Calculated properties

band alignment in G0W0 (on r²SCAN's bands) predicts that a Ga3SiCN3(120) slab (Pmn21) (against: CdTe) has an ionisation energy by G0W0 of 6.68 eV, an electron affinity by G0W0 of 2.92 eV, a barrier for electrons from CdTe by G0W0 at the most stable face of 1.57 eV, a barrier for holes from CdTe by G0W0 at the most stable face of 0.39 eV and a limiting barrier from CdTe by G0W0 of 0.39 eV.